V3Ta2Ge (space group P63/mmc, hexagonal) | r2SCAN meta-GGA | shear modulus: 70 GPa | Young's modulus: 189 GPa
polar orthorhombic ZrO2 | r2SCAN meta-GGA | formation energy: -3.73 eV/atom [experiment: ZrO2 (monoclinic, P21/c): formation enthalpy -261.5 kcal/mol (298 K)]
Al3CuSb2Te2(001) (space group P-4m2, tetragonal) | r2SCAN meta-GGA (remark: may be polar) | surface energy: 0.88 J/m2
α-ThSi2-type LaGe2(105) | r2SCAN meta-GGA | surface energy: 0.60 J/m2
CdMg3S4 (space group Pmn21, orthorhombic), temperature: 300 | Boltzmann equation in the hybrid HSE06 | mean lattice thermal conductivity at 300 K by the Boltzmann equation in HSE06: 9.20 W/(m K) | lattice thermal conductivity in its worst direction at 300 K by the Boltzmann equation in HSE06: 8.32 W/(m K) | ratio of the best direction's lattice thermal conductivity to the worst's at 300 K by the Boltzmann equation in HSE06: 1.16 | mean width of the phonons, as a share of their frequency, at 300 K by the Boltzmann equation in HSE06: 1.00 % | share of the lattice thermal conductivity that is tunnelling between modes at 300 K by the Boltzmann equation in HSE06: 2.14 %
delafossite ScCuO2 (space group R-3m, rhombohedral) | DFT (PBEsol) | formation energy: -2.41 eV/atom
ST12 Ge(201) | r2SCAN meta-GGA (remark: may be polar) | surface energy: 0.89 J/m2 [experiment: Ge (Fd-3m): surface energy 1.06 J/m² ({111} implied)]
wurtzite-derived Zn2SbN3 (space group Cmc21) | r2SCAN meta-GGA | lattice thermal conductivity in its best direction at 300 K by the Boltzmann equation in r2SCAN: 42.48 W/(m K) | rise in the lattice thermal conductivity in r2SCAN at 300 K with one isotope of each element: 5.3 %
Y4SeS5 (space group C2/m, monoclinic) | r2SCAN, harmonic | lowest optical phonon at Γ (negative if imaginary) by r2SCAN: 67 cm⁻¹ | highest phonon at Γ without the LO shift by r2SCAN: 330 cm⁻¹ | lowest phonon among the waves that double the cell (negative if imaginary) by r2SCAN: 16 cm⁻¹ | most imaginary phonon (negative, or 0 if there is none) by r2SCAN: 0 cm⁻¹ | top of the phonon spectrum by r2SCAN: 375 cm⁻¹ | mean phonon frequency by r2SCAN: 183 cm⁻¹
Te2SO7 (space group Pmn21, orthorhombic) | r2SCAN+rVV10 | lattice thermal conductivity along a at 300 K by the Boltzmann equation in r2SCAN: 1.62 W/(m K) | lattice thermal conductivity along b at 300 K by the Boltzmann equation in r2SCAN: 1.50 W/(m K) | lattice thermal conductivity along c at 300 K by the Boltzmann equation in r2SCAN: 2.08 W/(m K) | free path beyond which half of the heat is carried at 300 K by the Boltzmann equation in r2SCAN: 15.6 nm | mean lattice thermal conductivity with one isotope of each element at 300 K by the Boltzmann equation in r2SCAN: 1.74 W/(m K) | share of the heat-carrying phonons' scattering that is by four-phonon collisions at 300 K by the Boltzmann equation in r2SCAN: 15.0 %
Ca2Al3Ge (space group Cm) | r2SCAN meta-GGA | magnetic moment: 0.00 μB/atom
Mo2TiSi6 (space group C222, orthorhombic) | r2SCAN meta-GGA | ratio of the second-greatest to the greatest of the three principal plasma energies: 0.79 | share of sunlight that a flat surface absorbs: 51 % | transmittance of daylight through a film 200 nm thick: 0.00 % | plasmonic quality −ε1/ε2 at 555 nm: 0.00 | reflectance at 555 nm: 51 % | contrast of the reflectance between polarisations at 555 nm: 4 points